{"formula": "D019 Ni₃Sn", "xc": "DFT-HSE06", "E_form [eV per atom]": -0.16, "lab value": "formation enthalpy -99.6 kJ/mol (LT, 298 K, nominal composition Ni0.74Sn0.26, tin solution calorimetry)"}
{"formula": "CdZn3S2Se2", "sg": "Amm2", "xc": "DFT-HSE06", "E_form [eV per atom]": -0.84}